With r²SCAN, we obtain for GdReMnH7 (space group R3m) a theoretical density of 7.43 g cm⁻³, an energy relative to the most stable decomposition products of 58 meV/atom and a cohesive energy of the solid of 3.35 eV atom⁻¹. With r2SCAN+rVV10, we obtain for Ca$_3$SbAs (space group R$\bar{3}$) an atomic volume of 34 A^3/atom. With phonons alone in PBEsol, at 300 K, we obtain for NaZr2CS2 (space group P-3m1) an electron MFP at room temperature of 8.6 nm. Calculations on BaIr$_2$P$_2$ (space group P3$_1$21) with HSE yield a calculated E$_{gap}$ of 0.5 eV.